DFT results

r²SCAN predicts that lithium iron nitride (Li4FeN2) [No. 2] has an effective mass of holes at 21° to the bc-plane normal of 3.7 m0, an effective mass of holes at an angle of 7° to [111] of 4.9 m0 and an effective mass of holes at an angle of 13° to [01−1] of 7.2 m0.

r²SCAN predicts that Cs2AsF6Cl [No. 166] has a m* of holes parallel to the (001) plane of 28 m0.

r²SCAN+U predicts that manganese scandium tin oxide (MnSc2SnO6) [No. 146] has a m* of holes parallel to the (001) plane of 12 m0 and a m_h* along c of 4.2 m0.

r²SCAN+U gives Al2NiGeO6 [No. 146] a m* of holes parallel to the (001) plane of 5.2 m0 and a m_h* along c of 18 m0.

r²SCAN+rVV10 predicts that SnAs4Se7 [No. 164] has a m* of holes parallel to the (001) plane of 0.43 m0 and a m_h* along c of 2.4 m0.

r²SCAN predicts that rubidium lithium rhodium fluoride (RbLiRhF6) [No. 149] has a m* of holes parallel to the (001) plane of 17 m0 and a m_h* along c of 45 m0.

r²SCAN+rVV10 gives Sn3TeS8 [No. 166] a m* of holes parallel to the (001) plane of 0.64 m0 and a m_h* along c of 2.9 m0.

r²SCAN+U predicts that yttrium bismuth iron oxide (YBi2FeO6) [No. 146] has a m* of holes parallel to the (001) plane of 2.5 m0 and a m_h* along c of 7.8 m0.

r²SCAN+rVV10 gives C6H18Cl2N2O2Zn [No. 4] a hole effective mass m_h* at 15° from [001] of 10 m0, an effective mass of holes in the b direction of 13 m0 and an effective mass of holes at 15° to the bc-plane normal of 23 m0.

r²SCAN predicts that Sn2(SO4)3 [R-3] has a m* of holes parallel to the (001) plane of 14 m0.

r²SCAN gives RuKRb2OF5 [No. 107] a m* of holes parallel to the (001) plane of 13 m0.

r²SCAN+rVV10 gives CmTe2O5Br [No. 139] a m* of holes parallel to the (001) plane of 1.2 m0 and a m_h* along c of 3.6 m0.

r²SCAN gives PbBi6O20P4 [No. 2] an effective mass of holes at 12° to the bc-plane normal of 3.6 m0, an effective mass of holes at an angle of 22° to [01−1] of 3.9 m0 and an effective mass of holes at an angle of 11° to [011] of 9.6 m0.

r²SCAN predicts that Sr4AlRuO8 [Cmmm] has a m_h* along c of 3.7 m0, a hole eff. mass (a direction) of 4.2 m0 and an effective mass of holes in the b direction of 7.5 m0.

r²SCAN gives CaAg2V4O12 [P4/nbm] a m* of holes parallel to the (001) plane of 5.5 m0 and a m_h* along c of 4.9 m0.

r²SCAN+rVV10 gives cesium silver titanium selenide (Cs2Ag2TiSe4) [No. 21] a hole eff. mass (a direction) of 0.51 m0, a m_h* along c of 0.59 m0 and an effective mass of holes in the b direction of 50 m0.

r²SCAN gives cesium scandium fluoride (CsScF4) [No. 63] a hole eff. mass (a direction) of 2.9 m0, a m_h* along c of 10 m0 and an effective mass of holes in the b direction of 12 m0.

r²SCAN+rVV10 gives As2TeSe2 [No. 166] a m* of holes parallel to the (001) plane of 0.42 m0 and a m_h* along c of 0.24 m0.

r²SCAN predicts that calcium copper sulfide (CaCu2S2) [No. 141] has a m* of holes parallel to the (001) plane of 0.65 m0 and a m_h* along c of 4.2 m0.

r²SCAN+rVV10 predicts that Al3(PO4)2F3·7H2O [No. 2] has a hole effective mass along [10−1] of 6.3 m0.

r²SCAN gives Cr3Al intermetallic [No. 71] an effective mass of holes in the b direction of 0.46 m0, a hole eff. mass (a direction) of 0.50 m0 and a m_h* along c of 0.52 m0.

r²SCAN predicts that barium lanthanum beryllium oxide (BaLa2BeO5) [No. 14] has an effective mass of holes in the b direction of 1.5 m0, a hole effective mass at 7° from the c* axis of 2.9 m0 and a hole band mass in a direction inclined at 7° to [100] of 4.5 m0.

r²SCAN+U gives Mn3O6H [No. 8] an effective mass of holes at an angle of 25° to [10−1] of 1.0 m0, an effective mass of holes in the b direction of 5.6 m0 and an effective mass of holes at an angle of 30° to [101] of 5.8 m0.

r²SCAN+rVV10 gives C10H10FNO3S [No. 2] an effective mass of holes at an angle of 17° to [11−1] of 3.9 m0, an effective mass of holes at an angle of 17° to [1−10] of 13 m0 and an effective mass of holes at an angle of 17° to [101] of 18 m0.

r²SCAN+rVV10 gives AgSbSCl2 [No. 63] an effective mass of holes in the b direction of 0.79 m0, a m_h* along c of 0.99 m0 and a hole eff. mass (a direction) of 3.2 m0.

r²SCAN+U predicts that ZnMnSn2O6 [R3] has a m* of holes parallel to the (001) plane of 10 m0 and a m_h* along c of 6.6 m0.

r²SCAN gives sodium thallium gallium fluoride (Na2TlGaF6) [No. 146] a m* of holes parallel to the (001) plane of 5.4 m0 and a m_h* along c of 7.6 m0.

r²SCAN+rVV10 predicts that C17H15NO5 [No. 2] has a hole band mass in a direction inclined at 5° to [100] of 8.3 m0 and a hole effective mass m_h* at 12° from [001] of 48 m0.

r²SCAN+rVV10 gives SmHCl2 [R3m] a m* of holes parallel to the (001) plane of 1.9 m0 and a m_h* along c of 1.4 m0.

r²SCAN+U predicts that manganese gold protactinium oxide (MnAuPaO6) [No. 102] has a m* of holes parallel to the (001) plane of 0.92 m0.

r²SCAN+rVV10 gives EuO4N [No. 39] an effective mass of holes in the b direction of 1.1 m0 and a m_h* along c of 3.3 m0.

r²SCAN+rVV10 predicts that Cs2SbCl4F2 [No. 2] has an effective mass of holes at an angle of 7° to [01−1] of 2.4 m0, an effective mass of holes at an angle of 8° to [011] of 14 m0 and an effective mass of holes at 4° to the bc-plane normal of 42 m0.